Q: What does r2SCAN meta-GGA give for a neutral Te vacancy defect (Vac_Te) in HfS2SnTe2 (P-3m1, no. 164) (supercell of 24 atoms)?
A: The density of electronic states g(E) within roughly 0.4 eV on either side of the Fermi level is 0.301 states/eV per atom.

Q: What does DFT (PBEsol) give for a neutral Ra vacancy defect (Va_Ra) in NbO6Ra2V (Fm-3m, no. 225) (supercell of 30 atoms) (remark: not the ground state)?
A: The density of electronic states g(E) within roughly 0.4 eV on either side of the Fermi level is 0.298 states/eV per atom, the spin polarisation near the Fermi level is 71.03 %, the total magnetic moment per cell is 3.913 μ_B and the maximum spin magnetic moment on a single atom is 1.120 μ_B.

Q: What does r2SCAN+rVV10 give for a (001) slab of C2Hf2Ti (C2/m, no. 12) (5.9 Å slab)?
A: The calculated band-gap energy is 0.00 eV.

Task: estimate the DFT (PBEsol) result for an Au dopant on a vanadium site (Au_V) in L12 Co3V (1 out of 8).
Answer: density of electronic states g(E) within roughly 0.4 eV on either side of the Fermi level 1.237 states/eV per atom

Q: What does LDA (VWN) give for CoLi9Mg2O3 (P-3m1, no. 164)?
A: The density of electronic states g(E) within roughly 0.4 eV on either side of the Fermi level is 0.577 states/eV per atom, the spin polarisation near the Fermi level is -59.73 % and the maximum spin magnetic moment on a single atom is 1.440 μ_B.

Task: estimate the rVV10 result for the (100) surface of CdHg2STe2 (Cmc21) (13.3 Å film) (remark: doubtful: it includes the strain energy of another functional's geometry).
Answer: surface energy per unit area 0.25 J m-2

Task: estimate the HSE06 hybrid DFT result for Pt2RbSe3 (R-3m, no. 166).
Answer: volume 27.5 Å³/atom

Q: What does DFT-LDA give for a (10-10) film of Sr2Zn6Ga3 (about 13 Å thick (on the ordered crystal's own axes), with Tl for the outermost Ga)?
A: The work function φ is 3.23 eV.

Q: What does DFT (PBEsol) give for a Ru dopant on an Ir site (Ru_Ir) in NiAs-type IrSb (1 out of 24)?
A: The density of electronic states g(E) within roughly 0.4 eV on either side of the Fermi level is 0.496 states/eV per atom.

Task: estimate the r2SCAN meta-GGA result for GePdPt (I-4m2, no. 119).
Answer: a-axis lattice constant 3.997 Å, lattice constant c 6.194 Å, ρ 12.56 g/cm3, average nearest-neighbor distance 2.528 Å and shortest interatomic contact 2.528 Å

Q: What does r2SCAN meta-GGA give for a neutral Pd vacancy defect (Vac_Pd) (site 3 of 4) in HfPd9Sc2 (P4/mmm, no. 123) (supercell of 24 atoms)?
A: The density of electronic states g(E) within roughly 0.4 eV on either side of the Fermi level is 0.398 states/eV per atom.

Task: estimate the r2SCAN meta-GGA result for an ultrathin sheet of NbS4Se2Sn2 (C2/m, no. 12) (1L).
Answer: density of electronic states g(E) within roughly 0.2 eV on either side of the Fermi level 0.214 states/eV per atom